{"compound": "OH-terminated α-cristobalite SiO2(101) with 4.9 single Si-OH groups per nm²", "system": "band of the O-H stretch of weakly hydrogen-bonded OH bonded to Si (one mode per cell) at the reacting site after the step Si-O-H* + HfCl4 → Si-O-HfCl3* + HCl (earlier: SiCl4 binds at O-H and loses Cl as HCl, then H2O replaces the grafted group's Cl with OH, releasing HCl (three times)), 1.6 nm² cell", "method": "r²SCAN+rVV10", "remark": "such values missed their lab check in r2SCAN+rVV10; the product may have lower forms", "harmonic vibrational wavenumber ν̃ [cm^-1]": 3603, "harmonic wavenumber after deuteration (H → D) [cm^-1]": 2624}
{"compound": "(-111) facet of monoclinic HfO2 hydroxylated to 2.3 terminal and 2.3 bridging OH sites per nm²", "system": "band of the rock of CH3 bonded to In (the lower in wavenumber of 2 such; 2 modes per cell) at the reacting site after the step O-H* + InMe3 → O-InMe2* + CH4, 1.3 nm² cell", "method": "rev-vdW-DF2", "remark": "such values missed their lab check in r2SCAN+rVV10; the product may have lower forms", "intensity-weighted average harmonic wavenumber [cm^-1]": 662}
{"compound": "otherwise H-covered Si(001)-2×1", "system": "band of the bend of GeH bonded to Ge and two Si (2 modes per cell) at the reacting site after the step Ge2H6(g) → Ge2H5* + H* (at the two atoms of one dimer (bare Ge and bare Ge)), 2.4 nm² cell", "method": "PBEsol", "remark": "the product may have lower forms", "intensity-weighted average harmonic wavenumber [cm^-1]": 540}